Al3 As2 Sb1 in I4̄m2; GGA-PBEsol (remark: doubtful); static k value 12.5
Al2 In1 Li3 Se6 in I4̄; GGA-PBEsol; static k value 8.0
Ca1 Rb2 Se4 Th1 in P2/m; r²SCAN; static k value 10.2
GaAlAs2 in Cm; r²SCAN; static k value 11.5
Al2 As1 In1 P2 in Imm2; GGA-PBEsol (remark: doubtful); static k value 12.2
Bi2 Na1 Rb1 S4 in C2; GGA-PBEsol; static k value 29.6
Br6 Cs1 I1 in R3̄m; GGA-PBEsol (remark: doubtful: two programs disagree under PBEsol); static k value 14.8
thortveitite (Sc2Si2O7) in C2/m, -1.2% biaxial strain in the (001) plane; GGA-PBEsol; static k value 10.4
SnC (tin carbide) in P4₂/mnm, +1% [001] uniaxial strain; r²SCAN (remark: doubtful); static k value 12.6
Fr2 H6 Pd1 in Fm3̄m; GGA-PBEsol; static k value 6.2
Ba1 K2 O7 Ta2 in I4/mmm; r2SCAN+D3(BJ); static k value 35.9
C6 Ca2 Mg1 N6 O6 in R3̄; GGA-PBEsol; static k value 11.4
InAl4Sb5 in I-4m2, -1.6% biaxial strain in the (001) plane; GGA-PBEsol (remark: doubtful); static k value 14.1
Ag1 Na1 Se4 Y2 in P2/m, 4 GPa; r²SCAN; static k value 15.5
Ta₂O₅ (tantala) in C2/m; r²SCAN (remark: doubtful: a label or description may not fit the structure that was computed); static k value 17.9 [lab value: Ta2O5 (β): static permittivity = 24 (292 K, at 1 kHz)]
Ba1 Mg1 Se4 Sn1 in P4/nbm, lattice fixed to that of BaMgTiSe₄; GGA-PBEsol; static k value 9.4
Ge3 O2 Se4 in P1, (010)-plane biaxial strain: -1.2%; GGA-PBEsol; static k value 13.9
Cd1 Ga1 In1 Se2 Te2 in C2; r²SCAN; static k value 10.8
B1 Cl2 K1 O3 Zn2 in R32; N12; static k value 5.3
K3 Sc3 Se1 Te5 in Cm; GGA-PBEsol; static k value 16.3
ordered Mg₀.₅Cd₀.₅O in R3m, 8 GPa; r2SCAN+D3(BJ) (remark: doubtful); static k value 7.0
RbIBr2 in P63/mmc; r²SCAN; static k value 5.4
Cs2 Mg2 S4 Sr1 in C2/m; GGA-PBEsol; static k value 8.9
MgHgZn2S4 in I-42m; r²SCAN; static k value 9.9